Calculated properties

formula & system & functional & remark & result \\
\hline
4H-SiC(0001), with one H on each top Si atom, after replacing 3.1 H per nm² by F & 0.98 nm² cell & HSE06//r2SCAN+rVV10 & on the hexagonally stacked one of this polytype's two terraces; r2SCAN+rVV10 missed its lab check on level shifts & HOMO level of the slab's upper half relative to vacuum -7.36 eV; local LUMO energy in the slab's upper half (vacuum level as zero) -3.73 eV \\
AlN(10-10), with one F on each top Al and one H on each top N, after adsorbing 6.5 HF per nm² & simulation cell with a 0.93 nm² cross-section parallel to the surface & HSE06//r2SCAN+rVV10 & a rebuilt layer, which a real surface needn't reach & HOMO level of the slab's upper half relative to vacuum -7.76 eV; local LUMO energy in the slab's upper half (vacuum level as zero) -2.41 eV \\
α-cristobalite SiO$_{2}$(101) with 4.9 single Si-OH groups per nm² & simulation cell with a 1.63 nm² cross-section parallel to the surface & r2SCAN+rVV10 & - & HOMO level of the slab's upper half relative to vacuum -8.31 eV; local LUMO energy in the slab's upper half (vacuum level as zero) -1.58 eV \\
initially bare amorphous HfO2, after replacing 2.5 O per nm² by 2 Cl each & 1.20 nm² cell & HSE06//r2SCAN+rVV10 & a rebuilt layer, which a real surface needn't reach; one patch of a glass that a learned potential made & HOMO level of the slab's upper half relative to vacuum -8.36 eV; local LUMO energy in the slab's upper half (vacuum level as zero) -3.03 eV \\
HF-treated bixbyite In$_{2}$O$_{3}$(111) (bare before treatment, 6.8 HF/nm² adsorbed) & simulation cell with a 1.78 nm² cross-section parallel to the surface & r2SCAN+rVV10 & a rebuilt layer, which a real surface needn't reach & HOMO level of the slab's upper half relative to vacuum -6.99 eV; local LUMO energy in the slab's upper half (vacuum level as zero) -5.00 eV \\
initially bare Si0.5Ge0.5(100), with buckled dimers (p(2×2)), after adsorbing 1.6 HF per nm² & 1.23 nm² cell & r2SCAN+rVV10 & one random arrangement of the alloy; this method missed its lab check on level shifts & HOMO level of the slab's upper half relative to vacuum -5.54 eV; local LUMO energy in the slab's upper half (vacuum level as zero) -5.00 eV \\
amorphous Al$_{2}$O$_{3}$ with F (rearranged, 5.4 O replaced per nm², 2 F added per O removed) & simulation cell with a 1.11 nm² cross-section parallel to the surface & HSE06//r2SCAN+rVV10 & a rebuilt layer, which a real surface needn't reach; one patch of a glass that a learned potential made & HOMO level of the slab's upper half relative to vacuum -9.40 eV; local LUMO energy in the slab's upper half (vacuum level as zero) -2.77 eV \\
hydroxylated MgO(111) with 13.1 of its 13.1 bridging OH groups per nm² replaced by Cl & simulation cell with a 0.92 nm² cross-section parallel to the surface & r2SCAN+rVV10 & a rebuilt layer, which a real surface needn't reach & HOMO level of the slab's upper half relative to vacuum -7.44 eV \\